DFT results

Task: estimate the optB88-vdW result for Ge1 Si5 V3 (C2, #5) (remark: doubtful: it includes the strain energy of another functional's geometry).
Answer: excess enthalpy over a mechanical mixture of P6222 VGe₂ and P6222 VSi₂ 16.07 meV per atom